{"compound": "the aqueous cleavage of the Si-N bond of Si(NH2)2F-NHSiH3 (a cluster model of silicon nitride) by OH⁻", "system": "2 further explicit waters, etchant at 1 mol/L, associative path", "method": "ωB97M-V/SMD//B3LYP-D4", "remark": "this method missed its lab check; ωB97M-V's Si-N barriers are far below those from measured etch rates", "gas-phase electronic contribution to the activation free energy at 25 °C [kJ/mol]": -75.0, "contribution of implicit solvation to the free energy of activation at 25 °C [kJ/mol]": 59.5, "ZPE correction to the activation free energy at 25 °C [kJ/mol]": 12.1, "thermal enthalpy contribution to the Gibbs free energy of activation at 25 °C [kJ/mol]": -2.9, "entropic barrier −TΔS‡ at 25 °C [kJ/mol]": 55.6}
{"compound": "the aqueous cleavage of the Y-O bond of Y(OH)2(H2O)-OSi(OH)3 (a cluster model of a silicate of Y) by H3PO4", "system": "3 further explicit waters, etchant at 1 mol/L, a path on which the metal first binds the new group", "method": "ωB97M-V/SMD//B3LYP-D4", "remark": "this method missed its lab check; rough, as its top isn't a saddle; the metal has fewer neighbors than in many solids, so may react far more easily than its film; the metal may hold too few waters; ωB97M-V's barriers on metals are below measured ones; forms with a further bridge, which can be much lower, were left out", "gas-phase electronic contribution to the activation free energy at 25 °C [kJ/mol]": 204.2, "contribution of implicit solvation to the free energy of activation at 25 °C [kJ/mol]": -147.8, "ZPE correction to the activation free energy at 25 °C [kJ/mol]": -3.4, "thermal enthalpy contribution to the Gibbs free energy of activation at 25 °C [kJ/mol]": -2.7, "entropic barrier −TΔS‡ at 25 °C [kJ/mol]": 3.6}
{"compound": "Si nitride Si-N bond cleavage by HF₂⁻ (Si(NH₂)₂F-NHSiH₃ cluster, aqueous phase)", "system": "no further explicit waters, etchant at 1 mol/L, associative path", "method": "ωB97M-V/SMD//B3LYP-D4", "remark": "this method missed its lab check; probably overstates the barrier, as another protonated group would leave first; with so few waters the separated reactants lie too high, so the etchant seems too reactive; ωB97M-V's Si-N barriers are far below those from measured etch rates", "gas-phase electronic contribution to the activation free energy at 25 °C [kJ/mol]": 8.4, "contribution of implicit solvation to the free energy of activation at 25 °C [kJ/mol]": 50.9, "ZPE correction to the activation free energy at 25 °C [kJ/mol]": -9.5, "thermal enthalpy contribution to the Gibbs free energy of activation at 25 °C [kJ/mol]": 1.3, "entropic barrier −TΔS‡ at 25 °C [kJ/mol]": -1.5}
{"compound": "aqueous-phase oxidation of the germanium–hydrogen bond in GeH₃-H by peroxyacetic acid", "system": "3 extra explicit waters, c(etchant) = 1 mol/L, oxidation in one step", "method": "ωB97M-V/SMD//B3LYP-D4", "remark": "this method missed its lab check; B3LYP-D4 and ωB97M-V disagree, so the saddle may be misplaced; probably too high, as this functional overestimates saddles with a long O-O bond; ωB97M-V's barriers for Ge and SiGe are far above those from measured etch rates", "gas-phase electronic contribution to the activation free energy at 25 °C [kJ/mol]": 114.0, "contribution of implicit solvation to the free energy of activation at 25 °C [kJ/mol]": -11.7, "ZPE correction to the activation free energy at 25 °C [kJ/mol]": -4.7, "thermal enthalpy contribution to the Gibbs free energy of activation at 25 °C [kJ/mol]": 2.1, "entropic barrier −TΔS‡ at 25 °C [kJ/mol]": 36.3}
{"compound": "HF-induced splitting of GeF₃-SnH₃ (GeSn model cluster) at its Ge–Sn bond under aqueous conditions", "system": "3 extra explicit H2O, [etchant] = 1 M, associative pathway", "method": "ωB97M-V/SMD//B3LYP-D4", "remark": "this method missed its lab check", "gas-phase electronic contribution to the activation free energy at 25 °C [kJ/mol]": 144.7, "contribution of implicit solvation to the free energy of activation at 25 °C [kJ/mol]": -16.1, "ZPE correction to the activation free energy at 25 °C [kJ/mol]": 3.7, "thermal enthalpy contribution to the Gibbs free energy of activation at 25 °C [kJ/mol]": -3.2, "entropic barrier −TΔS‡ at 25 °C [kJ/mol]": 58.5}
{"compound": "Si–N bond-breaking reaction of Si(NHSiH₃)₂F-NHSiH₃ (a cluster representing silicon nitride) with F⁻ and NH₄⁺ in water", "system": "3 additional explicit water molecules, 1 M preassociated etchant, associative pathway", "method": "ωB97M-V/SMD//B3LYP-D4", "remark": "this method missed its lab check; ωB97M-V's Si-N barriers are far below those from measured etch rates", "gas-phase electronic contribution to the activation free energy at 25 °C [kJ/mol]": -58.5, "contribution of implicit solvation to the free energy of activation at 25 °C [kJ/mol]": 32.8, "ZPE correction to the activation free energy at 25 °C [kJ/mol]": 9.9, "thermal enthalpy contribution to the Gibbs free energy of activation at 25 °C [kJ/mol]": -1.5, "entropic barrier −TΔS‡ at 25 °C [kJ/mol]": 60.0}
{"compound": "Ge–Si bond oxidation in GeH₂(SiH₃)-SiH₃ (SiGe cluster model) by aqueous HOCl", "system": "3 extra explicit waters, c(etchant) = 1 mol/L, oxidation in one step", "method": "ωB97M-V/SMD//B3LYP-D4", "remark": "this method missed its lab check; ωB97M-V's barriers for Ge and SiGe are far above those from measured etch rates", "gas-phase electronic contribution to the activation free energy at 25 °C [kJ/mol]": 101.8, "contribution of implicit solvation to the free energy of activation at 25 °C [kJ/mol]": -53.5, "ZPE correction to the activation free energy at 25 °C [kJ/mol]": 2.7, "thermal enthalpy contribution to the Gibbs free energy of activation at 25 °C [kJ/mol]": 0.3, "entropic barrier −TΔS‡ at 25 °C [kJ/mol]": 51.7}
{"compound": "HCl-induced splitting of Ga(OH)₂(H₂O)-AsH₂ (GaAs model cluster) at its Ga–As bond under aqueous conditions", "system": "extra explicit H2O: 3, etchant: 1 mol/L, preassociated, pathway: direct, no adduct", "method": "ωB97M-V/SMD//B3LYP-D4", "remark": "this method missed its lab check; a lower path may exist; the metal has fewer neighbors than in many solids, so may react far more easily than its film; the metal may hold too few waters; ωB97M-V's barriers on metals are below measured ones", "gas-phase electronic contribution to the activation free energy at 25 °C [kJ/mol]": 155.7, "contribution of implicit solvation to the free energy of activation at 25 °C [kJ/mol]": -44.4, "ZPE correction to the activation free energy at 25 °C [kJ/mol]": -20.2, "thermal enthalpy contribution to the Gibbs free energy of activation at 25 °C [kJ/mol]": 0.7, "entropic barrier −TΔS‡ at 25 °C [kJ/mol]": -1.2}
{"compound": "the aqueous cleavage of the Ge-O bond of GeCl(OH)2-OGeH3 (a cluster model of GeO2) by H2O2 (keeping its O-O bond)", "system": "3 further explicit waters, etchant at 1 mol/L, associative path", "method": "ωB97M-V/SMD//B3LYP-D4", "remark": "this method missed its lab check", "gas-phase electronic contribution to the activation free energy at 25 °C [kJ/mol]": -36.7, "contribution of implicit solvation to the free energy of activation at 25 °C [kJ/mol]": 28.3, "ZPE correction to the activation free energy at 25 °C [kJ/mol]": 4.2, "thermal enthalpy contribution to the Gibbs free energy of activation at 25 °C [kJ/mol]": -0.2, "entropic barrier −TΔS‡ at 25 °C [kJ/mol]": 53.2}
{"compound": "Si-Si bond scission by OH⁻(aq) at the SiH₂-SiH₂ unit of cyclo-SiH₂(SiH₂)₅ (a molecular model of a-Si)", "system": "3 extra explicit H2O, [etchant] = 1 M, associative pathway", "method": "ωB97M-V/SMD//B3LYP-D4", "remark": "this method missed its lab check", "gas-phase electronic contribution to the activation free energy at 25 °C [kJ/mol]": -96.8, "contribution of implicit solvation to the free energy of activation at 25 °C [kJ/mol]": 80.6, "ZPE correction to the activation free energy at 25 °C [kJ/mol]": 12.9, "thermal enthalpy contribution to the Gibbs free energy of activation at 25 °C [kJ/mol]": -1.3, "entropic barrier −TΔS‡ at 25 °C [kJ/mol]": 57.1}
{"compound": "the aqueous cleavage of the Si-O bond of SiF3-OSi(CH3)3 (a cluster model of a silylated oxide or low-k film) by water (helped by H3PO4)", "system": "3 further explicit waters, etchant at 1 mol/L, associative path", "method": "ωB97M-V/SMD//B3LYP-D4", "remark": "this method missed its lab check", "gas-phase electronic contribution to the activation free energy at 25 °C [kJ/mol]": 10.5, "contribution of implicit solvation to the free energy of activation at 25 °C [kJ/mol]": -29.2, "ZPE correction to the activation free energy at 25 °C [kJ/mol]": 11.7, "thermal enthalpy contribution to the Gibbs free energy of activation at 25 °C [kJ/mol]": -3.5, "entropic barrier −TΔS‡ at 25 °C [kJ/mol]": 66.4}
{"compound": "F⁻ attack on a B(OH)₂-NHSiH₃ cluster representing SiBN with B–N bond rupture in aqueous medium", "system": "3 extra explicit H2O, [etchant] = 1 M, associative pathway", "method": "ωB97M-V/SMD//B3LYP-D4", "remark": "this method missed its lab check", "gas-phase electronic contribution to the activation free energy at 25 °C [kJ/mol]": -1.1, "contribution of implicit solvation to the free energy of activation at 25 °C [kJ/mol]": 15.6, "ZPE correction to the activation free energy at 25 °C [kJ/mol]": -0.7, "thermal enthalpy contribution to the Gibbs free energy of activation at 25 °C [kJ/mol]": -4.0, "entropic barrier −TΔS‡ at 25 °C [kJ/mol]": 62.7}